MACE-MPA-0 (machine-learned potential) predicts that KAgSb2S4 in C2 has a formation energy of -0.4 eV per atom.
PBE+D3(BJ) gives ZrSnS2Se2 in P2/m a density of states within about 0.2 eV of the Fermi energy of 0.193 states/eV per atom.